Calculated properties

DFT-PBE run on CuCrAsBr (R3m) finished: formation energy = -0.01 eV per atom
rev-vdW-DF2 run on LaIrGe₃ (No. 107) (remark: doubtful: it includes the strain energy of another functional's geometry) finished: formation energy = -0.65 eV per atom